Calculated properties

As<sub>3</sub>BGa<sub>2</sub> (I-4m2), neutral Ga<sub>As</sub> (next to 4 Ga), supercell of 54 atoms; r2SCAN meta-GGA; mean outward shift of the defect site's first shell of neighbours: -0.021 Å; largest shift of a host atom: 0.114 Å
BaTa2O6 (C2/m); r2SCAN meta-GGA; formation energy: -3.22 eV per atom